Calculations on MoSBr (F-43m, cubic) with r2SCAN yield a bulk/shear modulus ratio of 1.60, a speed of sound (longitudinal) of 4.42 km s⁻¹, a sound velocity vT (shear mode) of 2.58 km s⁻¹, a Debye sound velocity vD of 2.87 km s⁻¹, a Debye temperature of 309 K and a glass limit of κ_lat of 0.70 W m-1 K-1. With r2SCAN+U, we obtain for Cu2Co(AsO4)2 (P-1, triclinic) a bulk/shear modulus ratio of 1.85, a speed of sound (longitudinal) of 4.87 km s⁻¹, a sound velocity vT (shear mode) of 2.73 km s⁻¹, a Debye sound velocity vD of 3.04 km s⁻¹, a Debye temperature of 396 K and a glass limit of κ_lat of 1.1 W m-1 K-1.